[LDA] ScPdP (space group Pnma), (001) surface, 3.7 Å film: conduction band minimum below the vacuum level = 3.56 eV